First-principles data

crystal & space group & case & method & remark & result \\
\hline
hexagonal CaCdPH & No. 186 & (11-20)-oriented surface, 6.3 Å thick film & r2SCAN & - & electron affinity 3.06 eV \\
graphite (C) & P63/mmc & Cl substituting for C (site 1 of 2), 1 in 48 & r2SCAN+rVV10 & doubtful: the cell's symmetry or starting geometry may have kept it from a lower structure & lattice constant a 2.479 Å; lattice constant c 6.616 Å; mean distance from the doped site to its 3 nearest neighbours 1.698 Å; change in volume per atom 1.755 % \\
TiRu3O8 & P2/m & neutral O vacancy (site 4 of 4), 48-atom cell & r2SCAN & - & mean outward shift of the defect site's first shell of neighbours -0.290 Å; largest shift of a host atom 0.542 Å \\
cubic SrYPb$_{6}$ & No. 225 & Sn-for-Pb substitution, site fraction 1/24 & optB88-vdW & doubtful: it includes the strain energy of another functional's geometry & substitution energy -0.04 eV \\
tetragonal Hf$_{5}$Ru$_{4}$Co & No. 123 & (1 1 0)-oriented surface, 9.1 Å thick film & r2SCAN+rVV10 & - & surface energy 2.65 J/m² \\
RbKNaSb & F-43m & (110) surface, 5.8 Å film & r2SCAN & - & surface energy 0.21 J/m² \\
orthorhombic CsYbCoS$_{3}$ & No. 63 & - & r2SCAN & doubtful: it relaxed to a cell whose proportions differ from the given one's by over 8% & density of states within about 0.4 eV of the Fermi level 0.785 states/eV per atom; spin polarisation near the Fermi level -67.25 %; largest spin moment on one atom 2.410 μB \\
Sn4Bi2P & R-3m & (10-11) surface, 7.4 Å film & r2SCAN & - & calculated band gap 0.00 eV \\
PbSnO3 & R-3c & (11-20) surface, 5.8 Å film & HSE06 & - & surface energy 0.30 J/m² \\
monoclinic Zr$_{3}$Nb$_{2}$CN$_{4}$ & No. 8 & Ti-for-Nb substitution (next to 3 C and 3 N), site fraction 1/6 & r2SCAN+SOC & - & density of states within about 0.4 eV of the Fermi level 0.341 states/eV per atom \\
orthorhombic CdHg$_{2}$Mg$_{2}$S$_{4}$Se & No. 44 & - & r2SCAN & - & density of states within about 0.4 eV of the Fermi level 0.193 states/eV per atom \\
trigonal La$_{2}$Au$_{6}$Al & No. 164 & neutral Au antisite on the La site, periodic cell with 27 atoms & PBEsol & - & density of states within about 0.4 eV of the Fermi level 0.398 states/eV per atom \\
BiNbO4 & P-1 & Pt substituting for Nb (site 1 of 2), 1 in 4 & BEEF-vdW & doubtful: it includes the strain energy of another functional's geometry & substitution energy 9.05 eV \\
orthorhombic Lu$_{5}$Ga$_{3}$O & No. 69 & neutral vacant Ga site (9-fold site), 36-atom supercell, referenced to the pure elements & SevenNet-0 (machine-learned potential) & - & defect formation energy 1.60 eV \\
LaIrNi2 & R3m & (11-20) surface, 6.3 Å film & PBEsol & - & density of states within about 0.2 eV of the Fermi level 1.040 states/eV per atom \\
L12 TiAl$_{3}$ & - & Sn-for-Al substitution, site fraction 1/24 & PBEsol & doubtful & substitution energy 0.94 eV \\
tetragonal YAl$_{6}$ & No. 125 & La-for-Y substitution, site fraction 1/4 & r2SCAN+D3(BJ) & - & density of states within about 0.4 eV of the Fermi level 0.262 states/eV per atom \\
tetragonal Ti$_{4}$CuBi$_{2}$ & No. 140 & (1 0 1)-oriented surface, 6.5 Å thick film & PBEsol & - & density of states within about 0.2 eV of the Fermi level 1.540 states/eV per atom \\
cubic CoFe & No. 221 & (1 1 0)-oriented surface, 9.9 Å thick film & PBEsol & - & density of states within about 0.2 eV of the Fermi level 0.674 states/eV per atom; spin polarisation near the Fermi level -56.82 %; largest spin moment on one atom 2.834 μB; magnetocrystalline anisotropy (positive for an easy axis) 0.023 meV/atom; magnetocrystalline anisotropy per area of the film (positive for an easy axis) 0.333 mJ/m²; orbital moment of the most magnetic element 0.057 μB \\
cubic PdHg & No. 198 & (0 0 1)-oriented surface, 13.0 Å thick film & MS-PBEl & - & work function 4.42 eV \\
KSmS2 & R-3m & (11-20) surface, 4.1 Å film & PBEsol & - & mean distance to the nearest neighbour 2.738 Å; distance between the film's outermost nuclei 2.217 Å; shortest distance between two atoms 2.617 Å \\
LaNi2SnP & P4/nmm & (100) surface, 4.3 Å film & PBEsol & doubtful & density of states within about 0.2 eV of the Fermi level 0.824 states/eV per atom \\
trigonal Hf$_{2}$PdNi$_{3}$Al$_{2}$ & No. 156 & neutral Ni antisite on the Al site (next to 6 Ni), periodic cell with 32 atoms & r2SCAN & - & density of states within about 0.4 eV of the Fermi level 0.549 states/eV per atom \\
CaLaAl2Si2 & P-3m1 & neutral Ca vacancy, 24-atom cell & HISS+SOC & - & density of states within about 0.4 eV of the Fermi level 0.353 states/eV per atom \\